DFT results

With r2SCAN, we obtain for Ta2AsP (Imm2) (3 + 3 superlattice) a mean distance from As to its 6 nearest neighbours of 2.600 Å.